Computed values

Task: estimate the r2SCAN result for PtS2 [Fd-3m] (300 K).
Answer: frequency below which heat is carried in 100 nm grains (50%) 70 cm-1 and frequency below which heat is carried in 100 nm grains (90%) 143 cm-1

Task: estimate the r2SCAN result for ordered Mg0.4Zn0.6Se0.2S0.8 [I-4m2] (600 K).
Answer: cubic forces at classical thermal displacements percent of harmonic 29, four phonon percent of heat carrying phonons scattering 22 and tunnelling percent of conductivity 5

Task: estimate the r2SCAN+U result for MgTi2O4 [I41/a].
Answer: percent change of axes for 1 percent of volume (a) 0.29 and percent change of axes for 1 percent of volume (c) 0.42

Task: estimate the r2SCAN result for β-Hf2O(PO4)2 (300 K).
Answer: frequency below which heat is carried (50%) 61 cm-1 and frequency below which heat is carried (90%) 175 cm-1

Task: estimate the HSE06 + SOC result for electrons in ThTi2O6 [C2/c].
Answer: Seebeck coefficient at 600 K (doping 1e+18 per cm³) -815 μV/K, Seebeck coefficient at 600 K (doping 1e+19 per cm³) -617 μV/K, Seebeck coefficient at 600 K (doping 1e+20 per cm³) -419 μV/K and Seebeck coefficient at 600 K (doping 1e+21 per cm³) -221 μV/K

Task: estimate the HSE06 + SOC result for holes in SrBiO2I [Cmcm].
Answer: Seebeck coefficient at 600 K (doping 1e+18 per cm³) 766 μV/K, Seebeck coefficient at 600 K (doping 1e+19 per cm³) 567 μV/K, Seebeck coefficient at 600 K (doping 1e+20 per cm³) 370 μV/K and Seebeck coefficient at 600 K (doping 1e+21 per cm³) 179 μV/K

Task: estimate the r2SCAN result for Ba3CaPdO6 [R-3c] (300 K).
Answer: lattice thermal conductivity 5.3 W/(m K), isotopically pure lattice thermal conductivity 5.4 W/(m K), lattice thermal conductivity in 100 nm grains 3.6 W/(m K), lattice thermal diffusivity 2.4 mm²/s, isochoric heat capacity 2.18 MJ/(m³ K) and heat capacity weighted anharmonic linewidth percent of frequency 1.6

Task: estimate the HSE06 + SOC result for holes in the valence band of ordered Mg0.5Zn0.5Te [I-42d].
Answer: Seebeck coefficient at 600 K (doping 1e+18 per cm³) 591 μV/K, Seebeck coefficient at 600 K (doping 1e+19 per cm³) 394 μV/K, Seebeck coefficient at 600 K (doping 1e+20 per cm³) 206 μV/K and Seebeck coefficient at 600 K (doping 1e+21 per cm³) 72 μV/K

Task: estimate the HSE06 + SOC result for holes in Cs2KYF6 [Fm-3m] (remark: The holes are so heavy that they may hop rather than move in bands, which the calculation assumes).
Answer: Seebeck coefficient at 900 K (doping 1e+18 per cm³) 953 μV/K, Seebeck coefficient at 900 K (doping 1e+19 per cm³) 755 μV/K, Seebeck coefficient at 900 K (doping 1e+20 per cm³) 557 μV/K and Seebeck coefficient at 900 K (doping 1e+21 per cm³) 358 μV/K

Q: What does r2SCAN + SOC give for holes in the valence band of RhSeF [P3m1] (remark: The undoped crystal's own electrons and holes change the coefficient by 10 μV/K or more up to 10¹⁸ per cm³ at 900 K, and the second set's often at heavier doping and lower temperature too. Those values hang on the gap, and on giving electrons and holes the same relaxation time. r2SCAN usually makes a gap too narrow. HSE06 gives these bands a gap of 1.67 eV)?
A: The Seebeck coefficient at 900 K (doping 1e+18 per cm³) is 460 μV/K, the Seebeck coefficient at 900 K (doping 1e+19 per cm³) is 448 μV/K, the Seebeck coefficient at 900 K (doping 1e+20 per cm³) is 260 μV/K and the Seebeck coefficient at 900 K (doping 1e+21 per cm³) is 118 μV/K.

Q: What does r2SCAN give for AlAsO4 [I-4] (remark: signs depend on the cell's orientation)?
A: The second-harmonic coefficient (d14) is 1.02 pm/V and the second-harmonic coefficient (d31) is 0.38 pm/V.

Task: estimate the r2SCAN+rVV10 result for As [Cmce].
Answer: rms displacement at 298 K (As, a) 0.099 Å, rms displacement at 298 K (As, b) 0.116 Å and rms displacement at 298 K (As, c) 0.134 Å

Q: What does r2SCAN give for Nb3Si [I-4]?
A: The mean phonon frequency (Nb) is 167 cm-1 and the mean phonon frequency (Si) is 340 cm-1.

Task: estimate the r2SCAN result for Ba5Ru2O9Br2 [P63/mmc] (300 K).
Answer: frequency below which heat is carried in 100 nm grains (50%) 47 cm-1 and frequency below which heat is carried in 100 nm grains (90%) 341 cm-1

Q: What does r2SCAN+U give for Fe2PdO5 [C2/c] (300 K)?
A: The lattice thermal conductivity (a) is 9.4 W/(m K), the lattice thermal conductivity (b) is 10 W/(m K) and the lattice thermal conductivity (c) is 11 W/(m K).

Task: estimate the PBEsol+U result for MnTiO3-I.
Answer: strongest infrared line 503 cm-1, strongest infrared line's intensity 1709 km/mol, total infrared intensity 6104 km/mol and highest polar longitudinal frequency 730 cm-1